Computed values

tetragonal InAgS2 by r²SCAN+rVV10 → calculated bandgap 0.8 eV; vs expt.: band gap = 1.9 eV (chalcopyrite)